* AgCrP2S6 (space group P2/c, No. 13): r²SCAN+rVV10 (remark: not the ground state) total magnetic moment per atom 0.3 μB per atom
* InGa3As4 (space group I-42m, No. 121), Al substituting for Ga (site 2 of 2), 1 of 12 replaced: r2SCAN a-axis length 5.784 Å, lattice constant c 11.52 Å, avg. dopant–NN distance (4 neighbors) 2.451 Å, relative change in volume per atom 0.027 %
* Ta4Nb2C3 (space group P3m1, No. 156), neutral vacancy on the Nb sublattice (site 2 of 2), supercell size: 36 atoms, reference: pure elements: HSE06 (remark: doubtful: it includes the strain energy of another functional's geometry) defect formation enthalpy ΔHf 5.6 eV
* RbK5P2 (space group P3m1, No. 156): HISS theoretical lowest direct bandgap 1.102 eV
* Ca2WO5 (space group C2), Ag substituting for Ca, 1 in 8: PBEsol (remark: doubtful: the cell isn't fully relaxed) energy of substitution 7.3 eV
* ScFe4As2 (space group P42/mnm), (001) surface, 9.3 Å film: CHGNet 0.3.0 (machine-learned potential) γ_surf 0.9 J/m^2
* D019 Ni3Sn, (0001) surface, thickness t = 6.3 Å: r2SCAN γ_surf 1.6 J/m^2
* Li2PtH6 (space group Fm-3m, No. 225), Fe substituting for Pt, 1 of 8 replaced: HSE06 (remark: doubtful) theoretical largest energy gap near the Fermi level 3.378 eV